Calculations on the La-In-Ga compound La3In2Ga (space group P-3m1, No. 164) with DFT (PBEsol) yield an enthalpy of formation of -0.52 eV/atom.
Calculations on the Sc-Ni-Pt-Au compound ScNi3PtAu (space group R3m, No. 160) with r²SCAN+rVV10 yield an enthalpy of formation of -0.48 eV/atom.
With DFT (r2SCAN), we obtain for the Ni-Al-Ag-Cu compound Ni3Al2AgCu9 (space group Cm, No. 8) an enthalpy of formation of -0.01 eV/atom.
Calculations on the Y-Ag-Zn compound Y3AgZn2 (space group P4/mmm, No. 123) with hybrid DFT (HSE06) (remark: doubtful: it includes the strain energy of another functional's geometry) yield an enthalpy of formation of -0.38 eV/atom.
With rMS-RPBEl, we obtain for the zirconium titanium chromium nitride Zr2Ti2CrN5 (space group I4/mmm, No. 139) (remark: doubtful: it includes the strain energy of another functional's geometry) an enthalpy of formation of -1.33 eV/atom.
With MACE-MPA-0 (machine-learned potential), we obtain for the calcium magnesium titanium oxide CaMg3Ti4O12 (space group Pm, No. 6) an enthalpy of formation of -3.08 eV/atom.
With MS-PBEl, we obtain for the lanthanum palladium zinc germanide LaPdZnGe2 (space group I-4m2, No. 119) (remark: doubtful: it includes the strain energy of another functional's geometry) an enthalpy of formation of -0.78 eV/atom.
Calculations on the strontium copper oxide Sr2Cu3O5 (space group Immm, No. 71) with MACE-MPA-0 (machine-learned potential) yield an enthalpy of formation of -1.58 eV/atom.
With hybrid DFT (HSE06), we obtain for orthorhombic perovskite GaO3Y an enthalpy of formation of -2.85 eV/atom.
Calculations on TaMo3C2N2 (space group P-6m2) with optB88-vdW (remark: doubtful: it includes the strain energy of another functional's geometry) yield an enthalpy of formation of -0.57 eV/atom.
Calculations on the barium iridium oxide Ba2Ir3O9 (space group I23, No. 197) with r²SCAN+rVV10 (remark: doubtful: it includes the strain energy of another functional's geometry) yield an enthalpy of formation of -1.62 eV/atom.
Calculations on Fe2Al3 (space group I4/mmm) with DFT (LDA) (remark: doubtful: it includes the strain energy of another functional's geometry) yield an enthalpy of formation of -0.45 eV/atom.
Calculations on Li3PS2O2 (space group Fmm2) with hybrid DFT (HSE06) (remark: doubtful: it includes the strain energy of another functional's geometry) yield an enthalpy of formation of -1.69 eV/atom.
With SevenNet-l3i5+D3(BJ) (machine-learned potential), we obtain for LaY2AlO6 (space group R3) an enthalpy of formation of -3.40 eV/atom.
With DFT (LDA), we obtain for the scandium cobalt silicide Sc2Co2Si (space group C2/c, No. 15) (remark: doubtful: it includes the strain energy of another functional's geometry) an enthalpy of formation of -0.69 eV/atom.
Calculations on SrCaPt2Al6 (space group Amm2) with PET-OMAD-S (machine-learned potential) yield an enthalpy of formation of -0.66 eV/atom.